Simulation summary

rubidium copper aluminum fluoride RbCuAlF6 (space group #149) by SevenNet-l3i5 (machine-learned potential) => E_form -2.78 eV/atom
Hf3Si4C2Ge5 (space group #160) by rSCAN (remark: doubtful: it includes the strain energy of another functional's geometry) => E_form 0.20 eV/atom
ordered HfSi0.5Ge0.5O4 (space group #51) by DFT (PBEsol) => E_form -2.75 eV/atom
ordered Mg0.125Zn0.875S0.625Se0.375 (space group #156) by DFT (PBEsol) => E_form -0.80 eV/atom
Ta-V-Pd compound Ta2VPd12 (space group #87) by SevenNet-0 (machine-learned potential) => E_form -0.38 eV/atom
In5GaP4Sb2 (space group #8) by DFT (PBEsol) => E_form -0.13 eV/atom
SrAg2GeSi (space group I4mm) by PET-OMat-S (machine-learned potential) => E_form -0.32 eV/atom
Ba2Ag3Se2P2 (space group #139) by vdW-DF3-opt2 (remark: doubtful: it includes the strain energy of another functional's geometry) => E_form -0.58 eV/atom
Hf-Fe-In compound HfFe2In (space group #123) by WC (remark: doubtful: it includes the strain energy of another functional's geometry) => E_form 0.00 eV/atom
V4CrCN4 (space group #107) by DFT (PBEsol) => E_form -0.95 eV/atom
Hf-Co-Al compound Hf2CoAl4 (space group #8) by r2SCAN+rVV10 (remark: doubtful: it includes the strain energy of another functional's geometry) => E_form -0.25 eV/atom
cobalt boride CoB (space group #194) by DFT (PBEsol) => E_form -0.35 eV/atom
Au6In2Sb (space group C2/m) by SG4 (remark: doubtful: it includes the strain energy of another functional's geometry) => E_form -0.08 eV/atom
ZrRhGa (space group P63/mmc) by vdW-DF-cx => E_form -0.80 eV/atom
Nb-Ni-Au compound Nb8Ni3Au (space group #12) by HSE06 hybrid DFT => E_form -0.08 eV/atom
calcium lead selenide Ca3PbSe4 (space group #74) by DFT (PBEsol) => E_form -1.65 eV/atom
Mg2SiSe4 (space group #227) by DFT-LDA => E_form -0.82 eV/atom
CdHg4Se5 (space group I-4) by PET-MAD-S 1.6+D3(BJ) (machine-learned potential) => E_form -0.34 eV/atom
Ga7NP6 (space group #160) by DFT (PBEsol) => E_form -0.32 eV/atom
HfPt2SSe5 (space group #8) by r2SCAN+D3(BJ) => E_form -0.82 eV/atom
strontium phosphide SrP6 (space group #70) by PBEsol+D3(BJ) => E_form -0.23 eV/atom
ordered In0.4Ga0.6P0.8Sb0.2 (space group #8) by DFT (PBEsol) => E_form -0.24 eV/atom
ordered ScAs0.5Sb0.5 (space group #74) by HSE06 hybrid DFT (remark: doubtful: it includes the strain energy of another functional's geometry) => E_form -1.33 eV/atom
Sn3SSeTe (space group #5), C2 order with 71% unlike pairs by BEEF-vdW (remark: doubtful: it includes the strain energy of another functional's geometry) => E_form -0.38 eV/atom
iridium cobalt nickel germanide IrCo2NiGe4 (space group #6) by DFT-LDA => E_form -0.35 eV/atom
hafnium tungsten selenide HfW4Se10 (space group #164) by rev-vdW-DF2 => E_form -0.46 eV/atom
strontium copper tungsten oxide Sr2CuWO6 (space group #12) by mBEEF (remark: doubtful: it includes the strain energy of another functional's geometry) => E_form -2.48 eV/atom
IrCo5Ag2 (space group Amm2) by MACE-MPA-0 (machine-learned potential) => E_form 0.34 eV/atom
SrPt2SnGe (space group P4/nmm) by DFT (PBEsol) => E_form -0.81 eV/atom
Ta-Ir-Ni compound TaIrNi2 (space group #123) by RPA@PBEsol (remark: doubtful: it includes the strain energy of another functional's geometry) => E_form -0.46 eV/atom
rubidium potassium arsenide Rb2KAs (space group #194) by WC (remark: doubtful: it includes the strain energy of another functional's geometry) => E_form -0.44 eV/atom
half-Heusler UPtSn by r2SCAN meta-GGA => E_form -0.70 eV/atom